Computed values

We ran r2SCAN+rVV10 on zinc-blende CdTe in F-43m and found that its theoretical density is 5.75 g/cm³, its energy relative to competing phases is -287 meV per atom and its E_coh per atom is 2.43 eV/atom. As measured, CdTe (F-43m) has a density of 5.86 g/cm³ (cubic) and a cohesive energy of 2.08 eV per atom (zincblende).

We ran DD-r2SCANH with spin-orbit coupling on monoclinic zirconium sulfide (ZrS3) in P21/m and found that its calculated band-gap energy is 2.37 eV. Experimentally, ZrS3 (P21/m) has an optical gap of 2.2 eV (ZrSe3 type, optical absorption).

We ran r2SCAN+rVV10 on orthorhombic potassium cobalt oxide (KCoO2) in Cmcm and found that its K_0 is 44 GPa.

When tetragonal europium molybdenum oxide (Eu2MoO6) in I-42m is calculated with DFT (r2SCAN) (remark: the magnetic order is undecided), the net magnetic moment μ is 1.33 Bohr magnetons per atom.

When K2CuAuCl6 in C2/m is calculated with a fit to the RPA's screening (on r2SCAN's bands), the screening parameter is 1.08 Å⁻¹.

When B-type Tb2O3 (gap: HSE06, wavelength: 589, thickness: 500) is calculated with PBE with independent particles and HSE06's gap, at 589 nm (remark: 4f levels left out), the sub-direct-gap refractive index n(589 nm) is 2.05 and the double refraction at 589 nm (if that is longer than the direct-gap wavelength) is 0.043.

We ran DFT (r2SCAN) on orthorhombic lutetium iron silicide (LuFeSi) in Pnma and found that its theoretical density is 8.51 g/cm³, its energy relative to competing phases is 28 meV per atom, its E_coh per atom is 5.10 eV/atom and its density of states at the Fermi level is 0.63 per eV per atom.

When tetragonal barium lanthanum scandium oxide (BaLaSc2O5) in P4/mmm is calculated with DFT-PBE, the atomic volume is 15.0 A^3/atom.

When orthorhombic Li4CO4 in Cmcm is calculated with DFT (r2SCAN), the net magnetic moment μ is 0.00 Bohr magnetons per atom.

When K3U4O12 in R-3m is calculated with r2SCAN+U (remark: the magnetic order is undecided), the net magnetic moment μ is 0.16 Bohr magnetons per atom.

When Rb4SbBr in P4/mmm is calculated with hybrid DFT (HSE06), the calculated direct band gap is 0.77 eV.

When monoclinic lithium copper chloride (Li4CuCl5) in C2/m is calculated with hybrid DFT (HSE06), the calculated band-gap energy is 5.14 eV.

When monoclinic LiBeB3N4 in C2 is calculated with r2SCANh, the net magnetic moment μ is 0.00 Bohr magnetons per atom.

We ran DFT (r2SCAN) on cubic calcium iron phosphide (CaFe4P12) in Im-3 and found that its atomic volume is 13.9 A^3/atom.

When orthorhombic vanadium oxide (VO2) in Imma is calculated with r2SCAN+U, the largest local moment is 0.86 Bohr magnetons, the magnetization is 0.35 T and the Fermi-level spin polarization magnitude is 100 %.

When tetragonal Sc-Ru-Pd-Al compound ScRu2Pd2Al3 in P-4m2 is calculated with DFT (r2SCAN), the heat of formation is -0.86 eV/atom.